one-shot HSE06 on r2SCAN+rVV10 orbitals and geometries run on free-standing (001) slab of polar orthorhombic (Pca21) HfO₂ with 3 cation layers, polar axis c, with 1 × (F⁻ added on the positive face and O replaced by F on the negative face) per 26 Å² cell (remark: not checked against measurements) finished: E_surf (mean of both faces, relative to the crystal and free HF and H2O at 0 K) = 1.06 J/m^2, energy with respect to the bulk monoclinic (P21/c) phase and isolated HF and H₂O molecules at 0 K = 651.4 meV per cation, parent-crystal ΔE vs. bulk monoclinic (P21/c) = 71.9 meV per cation, reaction energy per pair of surface charges added to the bare film, consuming HF and releasing H₂O (negative = favorable) = -3.967 eV, ionisation energy change ΔIE from the bare film (bulk band-edge reference, two-face average) = -0.07 eV
one-shot HSE06 on r2SCAN+rVV10 orbitals and geometries run on free-standing (011) slab of polar orthorhombic (Pca21) Hf₀.₅Zr₀.₅O₂ with 8 cation layers, polar axis c, Hf and Zr in alternate planes, with 3 H2O taken up on each face and 1 × (H⁺ taken off on the positive face and H⁺ added on the negative face) per 37 Å² cell (remark: not checked against measurements) finished: E_surf (mean of both faces, relative to the crystal and free H2O at 0 K) = -0.03 J/m^2, energy with respect to the bulk monoclinic (P21/c) phase and isolated H₂O at 0 K = 58.2 meV per cation, parent-crystal ΔE vs. bulk monoclinic (P21/c) = 66.1 meV per cation
one-shot HSE06 on r2SCAN+rVV10 orbitals and geometries run on free-standing (100) slab of tetragonal (P42/nmc) ZrO₂ with 8 cation layers, indexed on a 3.6 × 3.6 × 5.2 Å cell, with 2 H2O taken up on each face per 37 Å² cell (remark: the same calculation in r2SCAN+rVV10 missed its lab check) finished: E_surf (mean of both faces, relative to the crystal and free H2O at 0 K) = 0.18 J/m^2
r2SCAN+rVV10 run on unsupported (001) nanosheet of 3 cation layers taken from the Pbcn polymorph of TiO₂ (isostructural with α-PbO₂), indexed on a 4.5 × 5.5 × 4.9 Å cell, bare (remark: not checked against measurements) finished: E_surf (mean of both faces) = 1.67 J/m^2, magnitude of the vacuum-level offset between the two faces = 0.00 eV